First-principles data

Q: What does r2SCAN + Boltzmann transport with a constant mean free path give for delta-Al3Ni2 (P-3m1, No. 164) (r²SCAN geometry) (remark: this method missed its lab check)?
A: The 295 K Hall concentration (unsigned, from the mean Hall coefficient) is 2.24 ×10²² cm⁻³ and the 295 K Hall mobility per nm of MFP is 1.95 cm2/V·s.

Q: What does r2SCAN+SOC + Boltzmann transport with a constant mean free path give for Os4La7C9 (C2/m, No. 12) (r²SCAN geometry, b < c < a setting) (remark: the same calculation in r2SCAN missed its lab check)?
A: The 295 K Hall concentration (unsigned, from the mean Hall coefficient) is 0.902 ×10²² cm⁻³ and the 295 K Hall mobility per nm of MFP is 1.06 cm2/V·s.

Q: What does r2SCAN+SOC + Boltzmann transport with a constant mean free path give for Cu2TlS2 (I4/mmm, No. 139) (r²SCAN geometry) (remark: the same calculation in r2SCAN missed its lab check; so anisotropic that a polycrystal's value can lie far from the mean)?
A: The 295 K Hall concentration (unsigned, from the mean Hall coefficient) is 1.57 ×10²² cm⁻³ and the 295 K Hall mobility per nm of MFP is 1.88 cm2/V·s.

Task: estimate the PBEsol + Boltzmann transport with a constant mean free path result for BePd3 (Cmcm, No. 63) (r²SCAN geometry, a < c < b setting) (remark: the same calculation in r2SCAN missed its lab check).
Answer: 295 K Hall concentration (unsigned, from the mean Hall coefficient) 3.63 ×10²² cm⁻³ and 295 K Hall mobility per nm of MFP 1.43 cm2/V·s

Task: estimate the HSE06 + Boltzmann transport with a constant mean free path result for Ti4P3 (I-43d, No. 220) (r²SCAN geometry) (remark: the same calculation in r2SCAN missed its lab check).
Answer: 295 K Hall concentration (unsigned, from the mean Hall coefficient) 1.97 ×10²² cm⁻³ and 295 K Hall mobility per nm of MFP 1.92 cm2/V·s

Task: estimate the HSE06 + Boltzmann transport with a constant mean free path result for Ir3La (R-3m, No. 166) (r²SCAN geometry) (remark: the same calculation in r2SCAN missed its lab check).
Answer: 295 K Hall concentration (unsigned, from the mean Hall coefficient) 2.83 ×10²² cm⁻³ and 295 K Hall mobility per nm of MFP 1.25 cm2/V·s

Q: What does HSE06 + Boltzmann transport with a constant mean free path give for Cu5Cs2Se4 (Cmcm, No. 63) (r²SCAN geometry, a < c < b setting) (remark: the same calculation in r2SCAN missed its lab check; so anisotropic that a polycrystal's value can lie far from the mean; numerically unsure, as it hardly conducts in one direction)?
A: The 295 K Hall concentration (unsigned, from the mean Hall coefficient) is 0.0195 ×10²² cm⁻³.

Task: estimate the PBEsol + Boltzmann transport with a constant mean free path result for Zr2Zn (I4/mmm) (r2SCAN structure) (remark: the same calculation in r2SCAN missed its lab check; the lattice has imaginary phonons at 295 K in one or more functionals).
Answer: 295 K Hall concentration (unsigned, from the mean Hall coefficient) 8.22 ×10²² cm⁻³ and 295 K Hall mobility per nm of MFP 0.751 cm2/V·s

Task: estimate the HSE06 + Boltzmann transport with a constant mean free path result for Sr3Ge2N2 (P21/m, No. 11) (r2SCAN-relaxed structure, b < a < c) (remark: the same calculation in r2SCAN missed its lab check; so anisotropic that a polycrystal's value can lie far from the mean; numerically unsure, as it hardly conducts in one direction).
Answer: 295 K Hall concentration (unsigned, from the mean Hall coefficient) 12.2 ×10²² cm⁻³

Task: estimate the r2SCAN+SOC + Boltzmann transport with a constant mean free path result for CsGa7 (R-3m) (r2SCAN structure) (remark: the same calculation in r2SCAN missed its lab check; so anisotropic that a polycrystal's value can lie far from the mean).
Answer: 295 K Hall concentration (unsigned, from the mean Hall coefficient) 0.112 ×10²² cm⁻³ and 295 K Hall mobility per nm of MFP 11.3 cm2/V·s

Task: estimate the HSE06 + Boltzmann transport with a constant mean free path result for ZnNi2Ge (Fm-3m, No. 225) (r²SCAN geometry) (remark: the same calculation in r2SCAN missed its lab check).
Answer: 295 K Hall concentration (unsigned, from the mean Hall coefficient) 12.2 ×10²² cm⁻³ and 295 K Hall mobility per nm of MFP 0.715 cm2/V·s

Q: What does r2SCAN+SOC + Boltzmann transport with a constant mean free path give for BaAlGe (P-6m2) (r2SCAN structure) (remark: the same calculation in r2SCAN missed its lab check; the lattice has imaginary phonons at 295 K in one or more functionals; so anisotropic that a polycrystal's value can lie far from the mean)?
A: The 295 K Hall concentration (unsigned, from the mean Hall coefficient) is 5.78 ×10²² cm⁻³ and the 295 K Hall mobility per nm of MFP is 0.481 cm2/V·s.

Q: What does r2SCAN + Boltzmann transport with a constant mean free path give for LaAl4 (I4/mmm) (r2SCAN structure) (remark: this method missed its lab check)?
A: The 295 K Hall concentration (unsigned, from the mean Hall coefficient) is 2.27 ×10²² cm⁻³ and the 295 K Hall mobility per nm of MFP is 2.07 cm2/V·s.

Task: estimate the HSE06 + Boltzmann transport with a constant mean free path result for PtZr6Sb2 (P-62m, No. 189) (r²SCAN geometry) (remark: the same calculation in r2SCAN missed its lab check; so anisotropic that a polycrystal's value can lie far from the mean).
Answer: 295 K Hall concentration (unsigned, from the mean Hall coefficient) 0.416 ×10²² cm⁻³

Task: estimate the HSE06 + Boltzmann transport with a constant mean free path result for Ga3Hf2 (Fdd2, No. 43) (r²SCAN meta-GGA geometry, axes labelled b, a, c from longest to shortest) (remark: the same calculation in r2SCAN missed its lab check).
Answer: 295 K Hall concentration (unsigned, from the mean Hall coefficient) 1.48 ×10²² cm⁻³ and 295 K Hall mobility per nm of MFP 2.20 cm2/V·s

Task: estimate the r2SCAN + Boltzmann transport with a constant mean free path result for RuLaGe3 (I4mm, No. 107) (r²SCAN geometry) (remark: this method missed its lab check; the bands' parts of the mean Hall coefficient nearly cancel, so unequal scattering could change even its sign).
Answer: 295 K Hall concentration (unsigned, from the mean Hall coefficient) 10.3 ×10²² cm⁻³ and 295 K Hall mobility per nm of MFP 0.330 cm2/V·s

Q: What does r2SCAN+SOC + Boltzmann transport with a constant mean free path give for TaIrTe4 (Pmn21) (r2SCAN structure, axes a < b < c) (remark: the same calculation in r2SCAN missed its lab check; without dispersion, so weakly bound layers or chains may lie too far apart; its Fermi surface is small, so slight doping could change this greatly; so anisotropic that a polycrystal's value can lie far from the mean; numerically unsure, as it hardly conducts in one direction)?
A: The 295 K Hall concentration (unsigned, from the mean Hall coefficient) is 0.0241 ×10²² cm⁻³.

Q: What does HSE06 + Boltzmann transport with a constant mean free path give for Ca3Ag2Al7 (R-3m) (r2SCAN structure) (remark: the same calculation in r2SCAN missed its lab check; the mean Hall coefficient's sign depends on the scattering that is assumed)?
A: The 295 K Hall concentration (unsigned, from the mean Hall coefficient) is 42.0 ×10²² cm⁻³ and the 295 K Hall mobility per nm of MFP is 0.0943 cm2/V·s.

Task: estimate the r2SCAN + Boltzmann transport with a constant mean free path result for alpha-Be17Ti2 (r²SCAN geometry) (remark: this method missed its lab check).
Answer: 295 K Hall concentration (unsigned, from the mean Hall coefficient) 2.10 ×10²² cm⁻³ and 295 K Hall mobility per nm of MFP 1.70 cm2/V·s

Task: estimate the r2SCAN + Boltzmann transport with a constant mean free path result for Zn3La2Ge6 (Cmcm, No. 63) (r²SCAN meta-GGA geometry, axes labelled b, a, c from longest to shortest) (remark: this method missed its lab check; the bands' parts of the mean Hall coefficient nearly cancel, so unequal scattering could change even its sign; so anisotropic that a polycrystal's value can lie far from the mean).
Answer: 295 K Hall concentration (unsigned, from the mean Hall coefficient) 0.674 ×10²² cm⁻³ and 295 K Hall mobility per nm of MFP 2.20 cm2/V·s

Q: What does HSE06 + Boltzmann transport with a constant mean free path give for ReZrSi (P-62m, No. 189) (r²SCAN geometry) (remark: the same calculation in r2SCAN missed its lab check; so anisotropic that a polycrystal's value can lie far from the mean)?
A: The 295 K Hall concentration (unsigned, from the mean Hall coefficient) is 0.339 ×10²² cm⁻³ and the 295 K Hall mobility per nm of MFP is 4.94 cm2/V·s.

Q: What does r2SCAN + Boltzmann transport with a constant mean free path give for NiHfGe (Pnma, No. 62) (r2SCAN-relaxed structure, b < a < c) (remark: this method missed its lab check; the bands' parts of the mean Hall coefficient nearly cancel, so unequal scattering could change even its sign; so anisotropic that a polycrystal's value can lie far from the mean)?
A: The 295 K Hall concentration (unsigned, from the mean Hall coefficient) is 0.360 ×10²² cm⁻³ and the 295 K Hall mobility per nm of MFP is 1.49 cm2/V·s.

Task: estimate the HSE06 + Boltzmann transport with a constant mean free path result for LaMgAg (P-62m) (r2SCAN structure) (remark: the same calculation in r2SCAN missed its lab check).
Answer: 295 K Hall concentration (unsigned, from the mean Hall coefficient) 2.21 ×10²² cm⁻³ and 295 K Hall mobility per nm of MFP 1.75 cm2/V·s

Q: What does PBEsol + Boltzmann transport with a constant mean free path give for La3RuI3 (P21/m) (r2SCAN structure, axes b < a < c) (remark: the same calculation in r2SCAN missed its lab check; without dispersion, so weakly bound layers or chains may lie too far apart; its Fermi surface is small, so slight doping could change this greatly; it has a gap, or nearly one, in some functional, so may be no metal; so anisotropic that a polycrystal's value can lie far from the mean)?
A: The 295 K Hall concentration (unsigned, from the mean Hall coefficient) is 0.0216 ×10²² cm⁻³ and the 295 K Hall mobility per nm of MFP is 17.0 cm2/V·s.

Q: What does HSE06 + Boltzmann transport with a constant mean free path give for CuZrSi (Pnma, No. 62) (r2SCAN-relaxed structure, b < a < c) (remark: the same calculation in r2SCAN missed its lab check)?
A: The 295 K Hall concentration (unsigned, from the mean Hall coefficient) is 2.12 ×10²² cm⁻³ and the 295 K Hall mobility per nm of MFP is 1.48 cm2/V·s.

Task: estimate the PBEsol + Boltzmann transport with a constant mean free path result for PtBaGe3 (I4mm, No. 107) (r²SCAN geometry) (remark: the same calculation in r2SCAN missed its lab check).
Answer: 295 K Hall concentration (unsigned, from the mean Hall coefficient) 4.03 ×10²² cm⁻³ and 295 K Hall mobility per nm of MFP 0.857 cm2/V·s

Task: estimate the r2SCAN + Boltzmann transport with a constant mean free path result for B33 HfPt (Cmcm) (r2SCAN structure, axes a < c < b) (remark: this method missed its lab check; the lattice has imaginary phonons at 295 K in one or more functionals).
Answer: 295 K Hall concentration (unsigned, from the mean Hall coefficient) 4.56 ×10²² cm⁻³ and 295 K Hall mobility per nm of MFP 0.795 cm2/V·s

Task: estimate the LAK + Boltzmann transport with a constant mean free path result for Nb2CS MAX phase (r²SCAN geometry) (remark: the same calculation in r2SCAN missed its lab check; so anisotropic that a polycrystal's value can lie far from the mean).
Answer: 295 K Hall concentration (unsigned, from the mean Hall coefficient) 14.2 ×10²² cm⁻³ and 295 K Hall mobility per nm of MFP 0.364 cm2/V·s

Q: What does r2SCAN+SOC + Boltzmann transport with a constant mean free path give for Au2CaSi2 (I4/mmm, No. 139) (r²SCAN geometry) (remark: the same calculation in r2SCAN missed its lab check)?
A: The 295 K Hall concentration (unsigned, from the mean Hall coefficient) is 14.4 ×10²² cm⁻³ and the 295 K Hall mobility per nm of MFP is 0.284 cm2/V·s.

Q: What does r2SCAN + Boltzmann transport with a constant mean free path give for β1-NiZn (P4/mmm) (r2SCAN structure) (remark: this method missed its lab check; the bands' parts of the mean Hall coefficient nearly cancel, so unequal scattering could change even its sign; so anisotropic that a polycrystal's value can lie far from the mean)?
A: The 295 K Hall concentration (unsigned, from the mean Hall coefficient) is 35.6 ×10²² cm⁻³ and the 295 K Hall mobility per nm of MFP is 0.179 cm2/V·s.

Q: What does PBEsol + Boltzmann transport with a constant mean free path give for Lu3Ge4 (Cmcm, No. 63) (r2SCAN-optimized geometry with lattice parameters a < b < c) (remark: the same calculation in r2SCAN missed its lab check)?
A: The 295 K Hall concentration (unsigned, from the mean Hall coefficient) is 1.18 ×10²² cm⁻³ and the 295 K Hall mobility per nm of MFP is 2.04 cm2/V·s.

Q: What does r2SCAN+SOC + Boltzmann transport with a constant mean free path give for Cs (P63/mmc) (r2SCAN structure) (remark: the same calculation in r2SCAN missed its lab check)?
A: The 295 K Hall concentration (unsigned, from the mean Hall coefficient) is 0.860 ×10²² cm⁻³ and the 295 K Hall mobility per nm of MFP is 2.28 cm2/V·s.